Calculated properties

Q: What does r²SCAN molecular dynamics give for the recoil ejection of F from the surface of F-modified W(110) (7.1 F nm⁻² added to the bare surface) (fluorine at the very top of the slab, attached through 2 F–W bonds, recoiling perpendicularly outward, 0 K, 0.85 nm² cell) (remark: this method missed its lab check on differences between elements' cohesive energies; from the kinematics of one elastic head-on hit from behind, so not a sputtering threshold)?
A: The incident He ion energy Ei at which T_max reaches the recoil threshold is 9.29 eV, the incident Ne ion energy Ei at which T_max reaches the recoil threshold is 5.35 eV, the incident Ar ion energy Ei at which T_max reaches the recoil threshold is 6.12 eV, the incident Kr ion energy Ei at which T_max reaches the recoil threshold is 8.87 eV, the incident Xe ion energy Ei at which T_max reaches the recoil threshold is 12.1 eV and the minimum incident electron energy to transfer the threshold recoil energy is 44.3 keV.

Q: What does DD-PBE0 + transition-state theory with r²SCAN prefactors give for an O vacancy with two H inside, in amorphous InGaO (cation ratio In:Ga = 1:5) (average over sites) (remark: a learned potential made the glass; not checked against measurements)?
A: The log10 of the hop rate (s⁻¹) for the lowest-barrier H jump between metal atoms, charge state 0, 100 °C is -0.5, the log10 of the hop rate (s⁻¹) for the lowest-barrier H jump between metal atoms, charge state 0, 250 °C is 3.4 and the log10 of the hop rate (s⁻¹) for the lowest-barrier H jump between metal atoms, charge state 0, 400 °C is 5.5.

Q: What does PBE0-D3(BJ)//ωB97X-D3(BJ) give for the gas-phase dissociative electron attachment e⁻ + CH3I → CH2I⁻ + H (remark: not checked against measurements)?
A: The minimum energy thermochemically required for the reaction at 0 K is 3.17 eV.

Task: estimate the PBEsol result for the (112) boundary between rutile TiO2 grains tilted symmetrically about [1-10] (remark: not checked against measurements; may depend on the cell's size).
Answer: σGB (grain boundary energy) 0.702 J m-2

Task: estimate the harmonic transition-state theory on r²SCAN+rVV10//rev-vdW-DF2 result for the reaction SiClCH3* → CH3* + SiCl* on Mo(110) (remark: the same calculation in rev-vdW-DF2 missed its lab check on barriers).
Answer: log10 k_fwd (s⁻¹) at 200 °C 9.8, log10 k_fwd (s⁻¹) at 300 °C 10.3, log10 k_fwd (s⁻¹) at 400 °C 10.6 and base-10 logarithm of the per-site reverse rate constant in s⁻¹ at 300 °C and unit coverages 2.1

Q: What does PBEsol on rescaled r²SCAN geometries (VASP) give for Ge-site Se substitution at the I3 (T2) fault lying in the (0001) plane of Ge [P6_3/mmc] (charge state 0) (remark: not checked against measurements)?
A: The E_seg at the site nearest the fault plane, negative for binding is 0.094 eV and the segregation energy at the lowest-energy site near the fault (negative = bound) is 0.047 eV.

Q: What does r2SCAN give for a Zn-for-Ce substitution in cubic CeO2?
A: The shortest Zn–O separation, defect charge +4 is 1.93 angstrom, the Zn displacement from the ideal lattice site, charge state +4 is 0.76 angstrom, the shortest Zn–O separation, defect charge +3 is 1.97 angstrom, the Zn displacement from the ideal lattice site, charge state +3 is 0.68 angstrom, the shortest Zn–O separation, defect charge +2 is 1.97 angstrom and the Zn displacement from the ideal lattice site, charge state +2 is 0.57 angstrom.

Q: What does transition-state theory on ωB97M-V//r²SCAN+rVV10 give for the reaction [C6H4N3]* + HfCl4 → Cl* + [C6H4N3]HfCl3 at a full inhibitor layer of benzotriazole (bound by benzotriazole + OH* → C6H4N3* + H2O; 2.1 per nm²) on amorphous SiO2 with 4.1 OH/nm² (1.45 nm² slab cell, gas phase at 10 Pa) (remark: not checked against measurements; an unconfirmed saddle; one patch of a glass that a learned potential made; the slab has a lower form; with estimated vibrations)?
A: The log10 of the net rate per site in s⁻¹ at 150 °C, for this reaction in the absence of competing ones is -4.5, the log10 of the net rate per site in s⁻¹ at 250 °C, for this reaction in the absence of competing ones is -2.5 and the log10 of the net rate per site in s⁻¹ at 350 °C, for this reaction in the absence of competing ones is -2.1.

Q: What does ωB97M-V//ωB97X-D3(BJ) give for the gas-phase DEA pathway from GaCl(NH2) to the fragment anion NH2⁻ and its neutral counterpart GaCl (remark: not checked against measurements)?
A: The minimum energy thermochemically required for the reaction at 0 K is 0.62 eV.

Q: What does r²SCAN with HSE06 band edges give for a Cu-for-Al substitution in normal spinel Al2MgO4 (remark: the carriers may be the host's own; a charge may not be stable; this method missed its lab check)?
A: The highest thermodynamically stable charge state is 2 e.

Q: What does LAK give for the zirconium cobalt phosphide ZrCoP [Pnma] (after r2SCAN structural relaxation, unit cell with b < a < c)?
A: The ρ₀λ product along a (constant mean free path approximation) is 174 ×10⁻¹⁶ Ω m², the ρ₀λ product along b (constant mean free path approximation) is 87.7 ×10⁻¹⁶ Ω m², the resistivity–mean free path product for transport along c, constant-λ approximation is 123 ×10⁻¹⁶ Ω m² and the product of bulk resistivity and electron mean free path ρ0λ (constant λ, conductivity averaged over directions) is 119 ×10⁻¹⁶ Ω m².

Task: estimate the ωB97M-V//ωB97X-D3(BJ) result for the gas-phase dissociation TeH(iPr)⁻ (in loosely held pieces) → Te(iPr) + H⁻ (remark: not checked against measurements; a structure keeps a stray imaginary mode).
Answer: 0 K dissociation energy 2.06 eV

Q: What does r²SCAN + SOC give for YRhGe [Pnma] (r2SCAN structure, axes b < a < c)?
A: The ρ₀λ product along a (constant mean free path approximation) is 29.8 ×10⁻¹⁶ Ω m², the ρ₀λ product along b (constant mean free path approximation) is 16.9 ×10⁻¹⁶ Ω m², the resistivity–mean free path product for transport along c, constant-λ approximation is 27.0 ×10⁻¹⁶ Ω m² and the product of bulk resistivity and electron mean free path ρ0λ (constant λ, conductivity averaged over directions) is 23.1 ×10⁻¹⁶ Ω m².

Task: estimate the r²SCAN+rVV10 result for an unsupported (10-10) nanosheet of 5 cation layers taken from the wurtzite polymorph of ZnO (P6_3mc) (no adsorbates) (remark: this method missed its lab check).
Answer: cation layer 1–2 spacing change vs. bulk (layer 1 at surface, avg. of both sides) -3.4 % and cation layer 2–3 spacing change vs. bulk (layer 1 at surface, avg. of both sides) -0.6 %

Q: What does DD-PBE0 on HSE06 geometries give for Fe on Si's site in 4H-SiC [P63mc] (4H polytype, charge -2, spin 2, on the hexagonal site of Si, about Cs symmetry, nucleus: Si with 4 C at 1.81 to 1.91 Å, 3.08 Å from the atom with the most spin) (remark: sensitive to the k-mesh; the isotropic part lacks core polarization)?
A: The A_iso(²⁹Si) is -5.59 MHz and the A_dip(²⁹Si) (A∥ = A_iso + 2A_dip) is -0.56 MHz.

Q: What does RPBE on r²SCAN+rVV10 geometries give for one Nb atom on free-standing monolayer h-BN with a four-atom hole (one N and its three neighbours) whose 6 rim atoms each carry one H (remark: the same calculation in r2SCAN+rVV10 missed its lab check; a lower state that displaces an atom of the sheet isn't counted)?
A: The binding energy at the most stable site, relative to the free atom (positive = bound) is 0.45 eV and the ΔE_min (ref. adatom on pristine sheet) is 0.01 eV.

Task: estimate the transition-state theory on r²SCAN+rVV10 result for the ligand transfer F* + SiCl4 → Cl* + SiFCl3, which hands Cl to a top Ca atom (originally bonded to 7 F) on (111) CaF2 (A = 1.52 nm² per surface cell) (remark: this method missed its lab check on barriers).
Answer: log10 of the pseudo-first-order rate constant in s⁻¹ per free site, from the gas at 1 Torr and 150 °C 2.0, log10 of the pseudo-first-order rate constant in s⁻¹ per free site, from the gas at 1 Torr and 250 °C 1.8, log10 of the pseudo-first-order rate constant in s⁻¹ per free site, from the gas at 1 Torr and 350 °C 1.7, log10 of the unimolecular rate constant in s⁻¹ at 150 °C, adsorbed state to transition state 8.2, log10 of the unimolecular rate constant in s⁻¹ at 250 °C, adsorbed state to transition state 9.1 and log10 of the unimolecular rate constant in s⁻¹ at 350 °C, adsorbed state to transition state 9.6

Task: estimate the r²SCAN on HSE06 geometries result for a La-for-Zr substitution in baddeleyite (O2Zr) (charge +2, spin 3/2, about C1 symmetry, nucleus: Zr with 7 O at 2.01 to 2.35 Å, 6.66 Å from the atom with the most spin) (remark: a lower, rearranged state exists; the isotropic part lacks core polarization; in a test radical the isotropic part was over 25% off the all-electron value).
Answer: Zr-91 spin-dipolar hyperfine constant A_dip (A∥ = A_iso + 2A_dip) -0.47 MHz

Q: What does PBEsol give for anatase TiO2 with 1 La for Ti and 1 Cl for O in 8 formula units (lowest arrangement found, stress-free, space group Cm) (remark: not checked against measurements; the anatase cell is partly reconstructed; its symmetry isn't settled)?
A: The theoretical band gap Eg is 2.41 eV.

Task: estimate the r2SCAN result for Hf0.5Zr0.5O2 (polar orthorhombic Pca2₁) doped with Ga on 12.5% of the cation sublattice and charge-balanced by vacancies on 3.12% of O sites ((001) film, -2% biaxial strain, one Hf14Zr14Ga4O62 SQS) (remark: not checked against measurements).
Answer: mean static dielectric constant at fixed strain 23.2, static dielectric constant normal to the film at fixed strain 27.6, average high-frequency dielectric constant ε∞ 4.73, clamped static relative permittivity along a (long axis) 19.3, static relative permittivity εr along the b axis at constant strain 22.6 and static dielectric constant along the polar c axis at fixed strain 27.6

Task: estimate the RPBE//rev-vdW-DF2 result for I atom transfer from adsorbed TiI3 to the Al-terminated Al3Ti(110) surface, leaving TiI2*.
Answer: transition-state energy relative to the adsorbed reactant 0.21 eV

Q: What does scalar-relativistic CCSD(T) give for a two-atom system of uncharged Mn and Pb in free space (b = 0 trajectory on the lowest electronic state found, as a function of relative translational energy) (remark: not checked against measurements)?
A: The classical turning point at 300 eV is 0.898 angstrom.

Task: estimate the HSE06 on r²SCAN geometries result for an O atom (bonded to 4 In; 3.97 Å from the defect) at interstitial H (charge -1; as a hydroxyl; nearest metals In at 2.6 Å, In at 2.7 Å, In at 2.8 Å, In at 2.9 Å and In at 3.1 Å) in amorphous oxide of In and Ga in the atomic ratio 3:1 (remark: such values missed their lab check; a learned potential made the glass; it may ionize in a larger cell; metals trap two of the electrons, and in HSE06 such forms are almost never as stable as charge +1).
Answer: ¹⁷O quadrupole coupling C_Q (eQV_zz/h) -2.06 MHz

Task: estimate the optB88-vdW//rev-vdW-DF2 result for breakdown of Rh(CH3)F5 already adsorbed on Al/Rh-terminated RhAl(110) into RhF5* and CH3* (remark: this method puts whole depositions too far uphill).
Answer: reaction energy with each species adsorbed separately -1.27 eV

Task: estimate the LC-ωPBE-D3(BJ)/SMD//B3LYP-D4 result for Si–C bond cleavage by aqueous OH⁻ in the low-k organosilicate cluster model SiF3-CH3 (plus 6 explicit H2O, etchant conc. 1 M, proceeding associatively) (remark: this method missed its lab check).
Answer: Gibbs free energy of the reactant complex relative to the separated reactants at 25 °C 28.0 kJ/mol, Gibbs free energy of the first transition state (Si-O bond formation and H transfer) relative to the separated reactants at 25 °C 38.6 kJ/mol, Gibbs free energy change for forming the intermediate adduct from the separated reactants at 25 °C -42.7 kJ/mol, Gibbs energy of the second transition state relative to the separated reactants (Si-O forms, Si-C breaks and H transfer, 25 °C) 93.1 kJ/mol and product-complex free energy at 25 °C, referenced to the free reactants -143.4 kJ/mol

Q: What does binary-encounter-Bethe (BEB) theory on Hartree-Fock orbitals with an ωB97M-V threshold give for gaseous Si(CF3)2 (name: bis(trifluoromethyl)silicon) (remark: not checked against measurements)?
A: The total cross section for ionization by electron impact at 100 eV is 10.8 Å², the total cross section for ionization by electron impact at 200 eV is 9.89 Å², the total cross section for ionization by electron impact at 500 eV is 6.54 Å² and the total cross section for ionization by electron impact at 1000 eV is 4.17 Å².

Task: estimate the spin-polarized r²SCAN+rVV10 on geometries relaxed without spin result for a P4mm PbTiO3(001) ferroelectric capacitor with MoO2-terminated SrMoO3(001) top and bottom electrodes in short circuit (17 cation layers, PbO-terminated, cubic perovskite SrMoO3 strained to match the film, abrupt interfaces, single domain) (remark: the same calculation in r2SCAN+rVV10 missed its lab check; sensitive to the k-mesh; carriers spilled into the film in r2SCAN+rVV10, so barriers and fields reflect a pinned band edge, not the interface; includes any change in the interface's bonding).
Answer: change in electron Schottky barrier height on polarization reversal (P away from minus toward the electrode) 0.95 eV

Task: estimate the optB88-vdW//rev-vdW-DF2 result for CH3CCHCCH(a) → CH2CCHCCH(a) + H(a) on CoSi(100)-Co/Si (remark: the same calculation in rev-vdW-DF2 missed its lab check).
Answer: transition-state energy relative to the adsorbed reactant 0.93 eV

Q: What does r²SCAN+rVV10//rev-vdW-DF2 give for the reaction Sc(MeCp)3(g) + 9/4 [AlH(CH3)2]2(g) → Al3Sc(s) + 3/2 Al(CH3)3(g) + 3 cyclo[C(CH2)CHCHCHCH](g) + 3/2 H2(g) + 9/2 CH4(g) (remark: this method missed its lab check, putting depositions too far uphill)?
A: The electronic contribution to the reaction energy is 4.49 eV, the reaction free energy at 200 °C with each gas at 1 bar is -0.20 eV, the reaction free energy at 300 °C with each gas at 1 bar is -1.12 eV and the reaction free energy at 400 °C with each gas at 1 bar is -2.02 eV.

Q: What does transition-state theory on ωB97M(2)//PBE0-D3(BJ) give for the gas-phase reaction SiF3(OMe) → SiHF3 + HCHO (remark: not checked against measurements)?
A: The decadic logarithm of k∞ in s⁻¹ at a temperature of 200 °C is -25.1, the decadic logarithm of k∞ in s⁻¹ at a temperature of 300 °C is -18.5 and the decadic logarithm of k∞ in s⁻¹ at a temperature of 400 °C is -13.8.

Q: What does PBE0-D3(BJ)//ωB97X-D3(BJ) give for the gas-phase dissociative ionization e⁻ + Se(OH)(OiPr) → Se(OH) + OiPr⁺ (rearranged) + 2 e⁻ (remark: not checked against measurements)?
A: The minimum energy thermochemically required for the reaction at 0 K is 8.04 eV.

Task: estimate the r²SCAN-D4//ωB97X-D3(BJ) result for gaseous CoH2F (name: fluorodihydridocobalt) (remark: a ground state's spin is unsure; a species has a lower, rearranged form).
Answer: electronic energy of the quintet relative to the singlet 0.05 eV